## CuScSTe (Pmm2)
hybrid DFT (HSE06) results
calculated bandgap: 0.2 eV

## LuB₄ (P4/mbm), constrained to the YB₄ lattice
DFT (r2SCAN) results
calculated bandgap: 0.0 eV

## CdNa₂Ge (F4̄3m), constrained to the Na₂CdPb lattice
DFT-LDA results
calculated bandgap: 0.0 eV

## TiHfSO (P3m1), constrained to the HfZrSO lattice
hybrid DFT (HSE06) results
calculated bandgap: 0.0 eV

## Pt₂GeSi (Pmc2₁)
WC results
calculated bandgap: 0.0 eV

## MgBr2 (P-3m1), on the lattice of MgCl2
GW (G0W0 from PBE) results
calculated bandgap: 6.9 eV

## WC-type TaC, under an applied pressure of 3 GPa
PW91 results
calculated bandgap: 0.0 eV

## AlGaAsSb (R3m), biaxially strained by -1% in the (0001) plane
DFT (PBE) results
calculated bandgap: 0.3 eV

## MoVTa (P3m1)
PW91 results
calculated bandgap: 0.0 eV

## HfSi₆C₄Ge₃ (R3m)
DFT-LDA results
calculated bandgap: 0.0 eV

## Li2AsPS6 (Cm), +3% biaxial strain in the (100) plane
DFT (PBE) results
calculated bandgap: 1.3 eV

## MoWTe₄, two-dimensional (2D) nanosheet, +2.4% in-plane biaxial strain
DFT (PBE) results
calculated bandgap: 0.9 eV

## SnZrSr₂O₆ (I4/m), +2.25% biaxial strain parallel to (001), zero out-of-plane strain
DFT (r2SCAN) results
calculated bandgap: 4.4 eV

## Sn₂SiGeO₈ (Immm), -2.25% biaxial strain parallel to (001), zero out-of-plane strain
DFT (PBEsol) results
calculated bandgap: 2.1 eV

## Pt₂SeTe, two-dimensional (2D) nanosheet
hybrid DFT (HSE06) results
calculated bandgap: 0.0 eV

## TaTiRu2 (P4/mmm), +4.5% shear strain between [110] and [001]
DFT (r2SCAN) results
calculated bandgap: 0.0 eV

## YGe₂InTe₅ (P3m1), biaxially strained by -3% in the (0001) plane
DFT (r2SCAN) results
calculated bandgap: 0.0 eV

## Ge₂Bi₂Te₅ (Cm), ε_[010] = -1%, uniaxial
HSE06@PBE results
remark: doubtful
calculated bandgap: 0.5 eV

## SnIn (Fd-3m)
vdW-DF2 results
calculated bandgap: 0.0 eV
experiment: SnIn (phase not stated): band gap 0 eV (a metal, no gap)

## Bi₄Au₄Hf₂SrBa (R3m)
DFT (PBEsol) results
calculated bandgap: 0.0 eV

## WZrO₅ (I4mm), under an applied pressure of 1.5 GPa
DFT (PBE) results
calculated bandgap: 1.5 eV

## NiFePBr, sheet, +1.6% uniaxial strain in its plane, at right angles to a shortest lattice vector, other dimensions held
optB88-vdW results
calculated bandgap: 0.0 eV

## BiScNa₂Sb (P4/nmm), under an applied pressure of 0.5 GPa
DFT (PBEsol) results
calculated bandgap: 0.0 eV

## TeMoO₆ (P4mm), constrained to the WMoO₆ lattice
hybrid DFT (HSE06) results
calculated bandgap: 1.3 eV